Simulation summary

Task: estimate the r²SCAN on HSE06 geometries result for N on Si's site in beta-Si3N4 (P63/m) (charge +2, spin 1/2, about Cs symmetry, nucleus: Si with 4 N at 1.73 to 1.75 Å, 3.35 Å from the atom with the most spin, mean of 2 alike) (remark: the isotropic part lacks core polarization).
Answer: ²⁹Si isotropic hyperfine coupling constant 3.11 MHz and anisotropic ²⁹Si hyperfine constant b (A∥ = a + 2b) -0.61 MHz

Task: estimate the non-spin-polarized r²SCAN+rVV10//rev-vdW-DF2 result for the surface reaction CH₂N_ads → HCN_ads + H_ads on single-crystal Ru(0001) (remark: the same calculation in rev-vdW-DF2 missed its lab check; these minima needn't be the lowest).
Answer: forward barrier height from the neighbouring reactant-side minimum to the transition state 0.670 eV and reverse barrier from the local minimum just after the transition state 0.715 eV

Q: What does r²SCAN+rVV10 on rescaled r²SCAN geometries give for interstitial B in Ti (P63/mmc) (most stable site, B next to 6 Ti, B taken from α-rhombohedral B) (remark: the same calculation in r2SCAN missed its lab check on heats of solution)?
A: The heat of solution without zero-point correction is -0.39 eV.

Task: estimate the optB88-vdW//rev-vdW-DF2 result for cyclo[CH(SiCl₂)CHCHCHCH]* + * → cyclo[CH(SiCl)CHCHCHCH]* + Cl* on CoSi₂(110) (Co/Si-terminated) (remark: not checked against measurements).
Answer: reaction energy relative to isolated adsorbed species, without coadsorbate interactions 0.22 eV

Q: What does r2SCAN give for an O atom (bonded to 2 In, 1 Ga and 1 Zn; 3.36 Å from the defect) at an O vacancy (charge 0; the missing O was bonded to 2 In and 1 Zn; nearest metals In at 1.8 Å, In at 1.8 Å, Zn at 2.9 Å, Zn at 3.4 Å and Ga at 3.6 Å) in InGaZnO₄ in the amorphous state (remark: such values missed their lab check; a learned potential made the glass)?
A: The electric quadrupole coupling constant C_Q of the O-17 nucleus is 2.44 MHz and the asymmetry parameter η of the electric field gradient tensor is 0.76.

Task: estimate the r²SCAN+rVV10 result for Hf(MeCp)2Me(OMe) adsorbed on hydroxylated monoclinic HfO2(-111), with 2.3 terminal OH and 2.3 bridging OH per nm² (coverage 0.76 per nm², intact).
Answer: surface deformation energy 0.52 eV, distortion energy of the adsorbate, E_dist,ads 1.35 eV, interaction energy of the deformed adsorbate and surface -3.38 eV and adsorption energy contribution from nonlocal vdW correlation -0.99 eV

Q: What does r2SCAN give for the wurtzite polymorph of GaN (stress-free, uniform polarization reversal through the layered hexagonal structure) (remark: the same calculation in r2SCAN+rVV10 missed its lab check; real films switch at far lower fields)?
A: The forward intrinsic coercive field (maximum-slope estimate from the switching path) is 38.7 MV/cm and the theoretical intrinsic coercivity from the steepest slope of the polarization-reversal path, backward is 38.7 MV/cm.

Q: What does HSE06-D3(BJ)//r²SCAN+rVV10 give for the reaction O-SiMe3* + ZnEt2 → O-ZnEt* + SiMe3Et (inhibitor's displacement; following O-H* + SiMe3(NMe2) → O-SiMe3* + HNMe2; the grafted Si is bonded to one O of the surface) on α-cristobalite SiO₂(101) with 4.9 single Si-OH groups per nm² (cell cross-section 1.63 nm² parallel to the surface) (remark: not checked against measurements)?
A: The adsorption energy prior to reaction, negative for binding is -0.76 eV, the energy change on going from the separated reactants to the separated products is 0.14 eV, the energy of reaction from isolated reactants to adsorbed products, before any product desorbs is -0.48 eV and the desorption energy of the gaseous product is 0.62 eV.

Q: What does ωB97X-D3(BJ) give for the reactant complex of the gas-phase oxidative addition Rh(Me-amd)(CO) + H2O → RhH(Me-amd)(OH)(CO) (singlet; Me-amd: N,N'-dimethylacetamidinate)?
A: The entropy with respect to the infinitely separated reactants (298 K, 1 bar) is -136.4 J/(mol K) and the Hirshfeld fragment charge (first reactant) is -0.19 e.

Task: estimate the HSE06 result for Sb_S in free-standing monolayer 2H-WS₂ (remark: such values missed their lab check).
Answer: (0/+) charge transition level above the VBM -0.10 eV, (0/+) charge transition level below the CBM 2.46 eV, vacuum-referenced (+1/0) charge transition level -6.21 eV, (−/0) charge transition level above the VBM 0.90 eV, (−/0) charge transition level below the CBM 1.47 eV and vacuum-referenced (0/-1) charge transition level -5.22 eV

Task: estimate the rev-vdW-DF2 result for the molybdenum (321) surface with adsorbed HCOO (1.11 nm² of surface per periodic cell).
Answer: average formation energy ΔE_form per adsorbed species at 10.8 adsorbates/nm², with gaseous H₂O, CH₄ and H₂ as references 0.67 eV and average formation energy ΔE_form per adsorbed species at 11.7 adsorbates/nm², with gaseous H₂O, CH₄ and H₂ as references 0.83 eV

Q: What does B2GP-PLYP-D3(BJ)//ωB97X-D3(BJ) give for the gas-phase dissociative ionization e⁻ + Co(allyl)(CO)2 → Co(CO)2 + allyl⁺ + 2 e⁻ (remark: not checked against measurements; spin-contaminated)?
A: The thermochemical threshold at 0 K is 10.88 eV.

Task: estimate the ωB97M-V//ωB97X-D3(BJ) result for the intermediate complex on the reactant side of the transition state for the gas-phase insertion AlH(CH₃)₂ + SiF₂ → AlH(SiF₂CH₃)(CH₃) (spin multiplicity 1) (remark: not checked against measurements).
Answer: enthalpy at 298 K with respect to the infinitely separated reactants -92.4 kJ/mol

Task: estimate the optB88-vdW//rev-vdW-DF2 result for the reaction SiHF* → SiH* + F* on Si-terminated MnP-type RhSi(011) (axes b < a < c) (remark: not checked against measurements).
Answer: reaction energy relative to isolated adsorbed species, without coadsorbate interactions -0.01 eV

Q: What does r2SCAN give for an O atom (bonded to 3 In and 1 Zn; 3.00 Å from the defect) at an O vacancy (charge 0; the missing O was bonded to 1 In, 1 Ga and 1 Zn; nearest metals Ga at 1.5 Å, In at 1.7 Å, Zn at 2.3 Å, In at 3.2 Å and Zn at 3.4 Å) in a-InGaZnO (In:Ga:Zn = 4:2:3) (remark: not checked against measurements; a learned potential made the glass; with the core hole its sign may differ)?
A: The initial-state contribution to the O 1s binding energy shift from the average over O atoms in the defect-free film is 0.23 eV and the initial-state contribution to the O 1s binding energy shift, referenced to the same atom with no defect present is -0.10 eV.

Task: estimate the CCSD(T)-corrected RPA+rSE//r²SCAN+rVV10 result for HF on the bare p(2×2)-reconstructed Si(100) surface with buckled dimers (molecular adsorption, coverage 0.85 nm⁻²) (remark: not checked against measurements; at best metastable, as a reacted form is lower in r2SCAN+rVV10).
Answer: adsorption energy (negative if bound) -0.24 eV

Q: What does r²SCAN+rVV10//rev-vdW-DF2 give for SiIOC(CH₃)(CHC(CH₃)(O))(a) → acac(a) + SiI(a) on CoSi (100) with Co/Si termination (acac: acetylacetonate) (remark: not checked against measurements; close to its periodic image, so may depend on the cell's size; the slab's lower magnetic state isn't used)?
A: The reaction energy relative to isolated adsorbed species, without coadsorbate interactions is 0.32 eV.

Q: What does rev-vdW-DF2 give for Br on Te's site in free-standing monolayer GaTe?
A: The favored charge state with the Fermi energy at the gap centre is 1 e.

Task: estimate the LAK result for Al₂Mg (#141) (remark: not checked against measurements).
Answer: product of bulk resistivity and electron mean free path for current along a, with constant mean free path 7.38 ×10⁻¹⁶ Ω m², resistivity–mean free path product for transport along c, constant-λ approximation 8.63 ×10⁻¹⁶ Ω m² and direction-averaged ρ₀λ product (constant mean free path approximation) 7.75 ×10⁻¹⁶ Ω m²

Task: estimate the r²SCAN ΔSCF on r²SCAN+rVV10 geometries result for a surface Al atom (bonded to 3 O, and to F of the adsorbate; 0.3 Å above the adsorbate-free surface's top heavy atom) beside intact adsorbed MoF6 on clean (0001)-oriented α-Al₂O₃ surface (0.73 nm⁻² coverage) (remark: its lab check passed, but had no case like this; partly dissociated, with a bond stretched by over 18%; its calibration, in a metal, may not carry over; at best metastable, as a reacted form is lower; a bond of the surface opens).
Answer: Al 2p3/2 binding energy (referenced to the vacuum level of the adsorbate-free surface, calibrated to one measured line) 78.66 eV

Task: estimate the G0W0 from r²SCAN + r²SCAN+rVV10 relaxation energies result for an antimony dopant on a molybdenum site in molybdenite (MoS₂) (#194) (remark: not converged with the cell's size; not checked against measurements).
Answer: (−/0) charge transition level above the VBM 0.30 eV

Q: What does HSE06 give for RhLaSi₃ (#107) (after r2SCAN structural relaxation)?
A: The average carrier speed at the Fermi level is 7.31 ×10⁵ m/s.

Task: estimate the PBE0-D3(BJ) result for gaseous WOBr4.
Answer: magnitude of the dipole moment 0.70 D, orbital energy of the HOMO -8.02 eV, computed energy difference between the LUMO and the HOMO 3.07 eV, zero-point vibrational energy 18.1 kJ/mol, standard molar entropy S°_m(298 K) 426 J/(mol K) and strongest IR band position (harmonic) 276 1/cm

Task: estimate the HSE06 result for a Si vacancy near the interface of pseudomorphic Si₀.₇₅Ge₀.₂₅ on Si(001) (depth 4.8 Å in Si₀.₇₅Ge₀.₂₅ from interface 1, 4 Si nearest neighbours) (remark: one site in one model).
Answer: net spin polarization N↑ − N↓ in charge state -2 0.00 μB and shortest Si–Si internuclear distance across the vacancy with defect charge q = -2 2.58 Å